Simulation summary

bilayer of GaSe-type Ga2SSe (Se-Ga-Ga-S from the bottom) on GaSe-type Ga2SSe (S-Ga-Ga-Se from the bottom) midway between AbbA BccB and AbbA CaaC stacking, registry given bottom first, anions in caps
functional: optB86b-vdW
remark: not checked against measurements; sensitive to the choice of valence shells
total energy relative to the AbbA BccB-stacked bilayer: 13.03 meV per unit cell
vertical separation between the closest atomic planes of neighboring layers: 3.354 Å

bilayer of GaSe-type GaInS2 (S-Ga-In-S from the bottom) on GaSe with its upper layer shifted 7/12 of the cell's long diagonal from AbbA AbbA stacking, sites lettered from the bottom, anions in capitals, strained to a common lattice, AbbA BccB is at 1/3
functional: r²SCAN+rVV10
remark: not checked against measurements
total energy relative to the AbbA BccB-stacked bilayer: 9.05 meV per unit cell
vertical separation between the closest atomic planes of neighboring layers: 3.288 Å
potential step ΔV (upper minus lower vacuum): -389.0 mV

parallel bilayer of GaSe-type AlSe in AbbA AbbA stacking, registry given bottom first, anions in caps
functional: optB86b-vdW
remark: not checked against measurements; sensitive to the choice of valence shells
total energy relative to the AbbA BccB-stacked bilayer: 65.60 meV per unit cell
vertical separation between the closest atomic planes of neighboring layers: 3.860 Å